Calculated properties

Task: estimate the r²SCAN result for Zn in place of Ga or In at the interface of In0.5Ga0.5As on InP(001) (1.43×10¹⁴ per cm²).
Answer: energy for In-site substitution in the InP interior with respect to the main interfacial site 0.20 eV, energy for In-site substitution in the seventh InP atomic plane with respect to the main interfacial site 0.19 eV, energy to move the dopant from the main interface site to the In site in the third atomic layer of InP 0.11 eV, impurity energy on the In sublattice in the first atomic plane of InP, referenced to the principal interfacial site 0.03 eV, E<sub>rel</sub> (In site, In<sub>0.5</sub>Ga<sub>0.5</sub>As atomic layer 2, main interface site = 0) 0.03 eV and E<sub>rel</sub> (Ga site, In<sub>0.5</sub>Ga<sub>0.5</sub>As atomic layer 2, main interface site = 0) 0.00 eV

Task: estimate the HSE result for Zr in place of Ni at the interface of NiSi2(110) on Si(110) (1.59×10¹⁴ per cm²) (remark: another sort of site lies lower; an idealized interface; the same calculation in r2SCAN failed its lab check).
Answer: impurity energy on the Ni sublattice in the first atomic plane of NiSi<sub>2</sub>, referenced to the principal interfacial site 0.00 eV, impurity energy on the Si sublattice in the first atomic plane of NiSi<sub>2</sub>, referenced to the principal interfacial site -1.34 eV and energy for Ni-site substitution in the NiSi<sub>2</sub> interior with respect to the main interfacial site 1.19 eV

Q: What does r²SCAN give for P-doped ZrSi<sub>2</sub>(010)/Si(001) interface (P on Si site) (impurity sheet density 1.69×10¹⁴ cm⁻²) (remark: the contact is strongly strained; an idealized interface; this method failed its lab check)?
A: The energy to move the dopant from the main interface site to the Si site in the third atomic layer of ZrSi<sub>2</sub> is 0.00 eV and the energy for Si-site substitution in the ZrSi<sub>2</sub> interior with respect to the main interfacial site is -0.03 eV.

Task: estimate the HSE result for N in place of Si at the interface of NiSi(100) on Si(111) (1.3×10¹⁴ per cm²) (remark: another sort of site lies lower; the contact is strongly strained; an idealized interface; the same calculation in r2SCAN failed its lab check).
Answer: relative energy (Si site in the 3rd Si atomic layer vs. main interface site) 1.24 eV, ΔE (interface interstitial minus main interface site) -0.28 eV, relative energy (Si site in the 2nd Si atomic layer vs. main interface site) 0.00 eV and energy for Si-site substitution in the NiSi interior with respect to the main interfacial site 3.65 eV

Q: What does HSE give for Cu as an interstitial at the interface of Si0.5Ge0.5 on Ge(001) (1.55×10¹⁴ per cm²) (remark: another sort of site lies lower; the alloy is an ordered stand-in)?
A: The relative energy of an interstitial in bulk germanium (main interface site as zero) is 0.27 eV, the relative energy (Ge site in the 2nd Ge atomic layer vs. main interface site) is 0.33 eV, the ΔE (interface interstitial minus main interface site) is 0.00 eV and the E(interstitial in Si<sub>0.5</sub>Ge<sub>0.5</sub> bulk) − E(main interface site) is -0.02 eV.

Q: What does r²SCAN give for O in an interstitial site at the interface between ZrSi<sub>2</sub>(010) and the Si(001) substrate (impurity sheet density 1.69×10¹⁴ cm⁻²) (remark: the contact is strongly strained; an idealized interface; this method failed its lab check)?
A: The relative energy of an interstitial in bulk silicon (main interface site as zero) is 0.22 eV, the ΔE (interface interstitial minus main interface site) is 0.00 eV and the E(interstitial in ZrSi<sub>2</sub> bulk) − E(main interface site) is 0.93 eV.

Task: estimate the r²SCAN result for C in place of Si at the interface of GaP on Si(001) (1.69×10¹⁴ per cm²).
Answer: energy on the substitutional site in the interior of Si relative to the main interface site 0.36 eV, energy at the substitutional site in the seventh Si atomic layer relative to the main interface site 0.36 eV, relative energy (Si site in the 3rd Si atomic layer vs. main interface site) 0.43 eV, relative energy (Si site in the 2nd Si atomic layer vs. main interface site) 0.00 eV and energy of the substitutional solute in the first atomic layer on the Si side, relative to the primary interface site 1.27 eV

Task: estimate the r²SCAN result for Cl interstitial at the graded Si(110)/SiO<sub>2</sub> interface (impurity sheet density 1.59×10¹⁴ cm⁻²) (remark: energies inside the insulator are largely the cost of charging the slab; a lone dopant may differ; an idealized interface; this method failed its lab check).
Answer: relative energy of an interstitial in bulk silicon (main interface site as zero) 2.90 eV, relative energy of the impurity substituting for O at the interface, referenced to the main interface site 0.02 eV, ΔE (interface interstitial minus main interface site) 0.00 eV, energy for O-site substitution in the SiO<sub>2</sub> interior with respect to the main interfacial site 1.44 eV and E(interstitial in SiO<sub>2</sub> bulk) − E(main interface site) 1.89 eV

Q: What does HSE give for H as an interstitial at the interface of Sc3Si5(11-20) on Si(001) (1.12×10¹⁴ per cm²) (remark: an idealized interface; the same calculation in r2SCAN failed its lab check)?
A: The relative energy of an interstitial in bulk silicon (main interface site as zero) is 1.85 eV, the ΔE (interface interstitial minus main interface site) is 0.00 eV and the E(interstitial in Sc<sub>3</sub>Si<sub>5</sub> bulk) − E(main interface site) is 0.16 eV.

Task: estimate the HSE result for N-doped WSi<sub>2</sub>(110)/Si(001) interface (N on Si site) (impurity sheet density 1.12×10¹⁴ cm⁻²) (remark: another sort of site lies lower; an idealized interface; the same calculation in r2SCAN failed its lab check).
Answer: relative energy (Si site in the 3rd Si atomic layer vs. main interface site) 0.13 eV, ΔE (interface interstitial minus main interface site) -1.00 eV, energy of the substitutional solute in the first atomic layer on the Si side, relative to the primary interface site 0.00 eV and energy for Si-site substitution in the WSi<sub>2</sub> interior with respect to the main interfacial site 3.43 eV

Task: estimate the r²SCAN result for a substitutional Be impurity (Al or Ga site) at the Al<sub>0.25</sub>Ga<sub>0.75</sub>N/GaN(0001) interface (impurity sheet density 2.85×10¹⁴ cm⁻²).
Answer: energy for Ga-site substitution in the GaN interior with respect to the main interfacial site 0.00 eV, impurity energy on the gallium sublattice in the fifth atomic plane of GaN, referenced to the principal interfacial site -0.01 eV, energy to move the dopant from the main interface site to the Ga site in the third atomic layer of GaN 0.00 eV, impurity energy on the Ga sublattice in the first atomic plane of GaN, referenced to the principal interfacial site 0.00 eV, E<sub>rel</sub> (Al site, Al<sub>0.25</sub>Ga<sub>0.75</sub>N atomic layer 2, main interface site = 0) 0.00 eV and energy for Al-site substitution in the Al<sub>0.25</sub>Ga<sub>0.75</sub>N interior with respect to the main interfacial site 0.04 eV

Task: estimate the r²SCAN result for B replacing Ge or Si at the interface between Ge and the Si(110) substrate (impurity sheet density 1.59×10¹⁴ cm⁻²).
Answer: relative energy (Ge site in the 2nd Ge atomic layer vs. main interface site) 0.00 eV and energy on the substitutional site in the interior of Ge relative to the main interface site -0.13 eV

Q: What does HSE give for substitutional Se on the As site at the Al<sub>0.25</sub>Ga<sub>0.75</sub>As/GaAs(001) interface (impurity sheet density 1.56×10¹⁴ cm⁻²)?
A: The energy for As-site substitution in the GaAs interior with respect to the main interfacial site is 0.04 eV, the E<sub>rel</sub> (As site, GaAs atomic layer 2, main interface site = 0) is 0.04 eV, the impurity energy on the As sublattice in the first atomic plane of Al<sub>0.25</sub>Ga<sub>0.75</sub>As, referenced to the principal interfacial site is 0.00 eV and the energy for As-site substitution in the Al<sub>0.25</sub>Ga<sub>0.75</sub>As interior with respect to the main interfacial site is -0.01 eV.

Q: What does r²SCAN give for substitutional B on the Si site at the GaP/Si(001) interface (impurity sheet density 1.69×10¹⁴ cm⁻²)?
A: The energy on the substitutional site in the interior of Si relative to the main interface site is 0.24 eV, the energy at the substitutional site in the seventh Si atomic layer relative to the main interface site is 0.21 eV, the relative energy (Si site in the 3rd Si atomic layer vs. main interface site) is 0.16 eV, the relative energy (Si site in the 2nd Si atomic layer vs. main interface site) is 0.00 eV and the energy of the substitutional solute in the first atomic layer on the Si side, relative to the primary interface site is 0.20 eV.

Task: estimate the r²SCAN result for Na interstitial at the abrupt Si(110)/SiO<sub>2</sub> interface (impurity sheet density 1.59×10¹⁴ cm⁻²) (remark: energies inside the insulator are largely the cost of charging the slab; a lone dopant may differ; an idealized interface; this method failed its lab check).
Answer: relative energy of an interstitial in bulk silicon (main interface site as zero) 2.55 eV, ΔE (interface interstitial minus main interface site) 0.00 eV, relative energy of the impurity substituting for O at the interface, referenced to the main interface site -0.04 eV and E(interstitial in SiO<sub>2</sub> bulk) − E(main interface site) 1.05 eV

Task: estimate the r²SCAN result for C in place of Si at the interface of NiSi(001) on Si(001) (1.12×10¹⁴ per cm²) (remark: another sort of site lies lower; the contact is strongly strained; an idealized interface; this method failed its lab check).
Answer: energy for Si-site substitution in the NiSi interior with respect to the main interfacial site 3.10 eV

Q: What does r²SCAN give for Sn substituting for Ge or Si at the Si<sub>0.75</sub>Ge<sub>0.25</sub>/Si(001) heterointerface (impurity sheet density 1.69×10¹⁴ cm⁻²) (remark: the alloy is an ordered stand-in)?
A: The E<sub>rel</sub> (Ge site, Si<sub>0.75</sub>Ge<sub>0.25</sub> atomic layer 2, main interface site = 0) is 0.01 eV and the energy for Si-site substitution in the Si<sub>0.75</sub>Ge<sub>0.25</sub> interior with respect to the main interfacial site is 0.01 eV.

Task: estimate the r²SCAN result for In in place of Si at the interface of ZrSi2(010) on Si(001) (1.69×10¹⁴ per cm²) (remark: the contact is strongly strained; an idealized interface; this method failed its lab check).
Answer: energy on the substitutional site in the interior of Si relative to the main interface site 0.83 eV, energy at the substitutional site in the seventh Si atomic layer relative to the main interface site 0.80 eV, relative energy (Si site in the 3rd Si atomic layer vs. main interface site) 0.42 eV, relative energy (Si site in the 2nd Si atomic layer vs. main interface site) 0.23 eV, energy of the substitutional solute in the first atomic layer on the Si side, relative to the primary interface site 0.42 eV and E<sub>rel</sub> (Si site, ZrSi<sub>2</sub> atomic layer 2, main interface site = 0) 0.00 eV